First-principles data

Q: What does TASK give for V_As near the HfO2/GaAs(001) interface (Ga-terminated GaAs) (4.7 Å into the GaAs from interface 1, the upper cation-terminated (001) face of GaAs against HfO2, site bonded to 4 Ga) (remark: one site in one model; a metastable level in HSE06; the defect moves or rebonds away from this site; not converged with the cell's size; the same calculation in HSE06 missed its lab check)?
A: The (-1/-2) charge transition level above the VBM of GaAs is 1.18 eV and the (-2/-3) charge transition level above the VBM of GaAs is 0.63 eV.

Q: What does HSE06 give for H interstitial in the interfacial region of Al2O3 on As-terminated (001) GaAs (d = 1.0 Å into GaAs from interface #2, lower As-term. GaAs(001) face/Al2O3, CN = 1 (As) for q = +1, CN = 1 (As) for q = -1) (remark: one site in one model; one charge is only metastable; this method missed its lab check)?
A: The (+1/0) charge transition level above the VBM of GaAs is 1.45 eV, the trap level (+1/0) below E_C of GaAs is -0.20 eV, the (+1/0) charge transition level above the a-Al2O3 VBM is 5.10 eV and the CTL (+1/0) depth below the a-Al2O3 CBM is 0.34 eV.